DFT results

CoMn₃O₈ (P6₃mc, #186) by r2SCAN+U => Co RMS displacement per axis at 298 K 0.053 Å, Mn RMS displacement per axis at 298 K 0.055 Å, O RMS displacement per axis at 298 K 0.066 Å
TaV₂O₆ (Amm2, #38) by r2SCAN+U => Ta RMS displacement per axis at 298 K 0.060 Å, V RMS displacement per axis at 298 K 0.060 Å, O RMS displacement per axis at 298 K 0.071 Å
Na4GeO4 (P-1) by DFT-r2SCAN => Na RMS displacement per axis at 298 K 0.112 Å, Ge RMS displacement per axis at 298 K 0.077 Å, O RMS displacement per axis at 298 K 0.102 Å
Ba₃Nb₂MoO₉ (P3̄m1, #164) by r2SCAN+U => Ba RMS displacement per axis at 298 K 0.077 Å, Nb RMS displacement per axis at 298 K 0.053 Å, Mo RMS displacement per axis at 298 K 0.051 Å, O RMS displacement per axis at 298 K 0.080 Å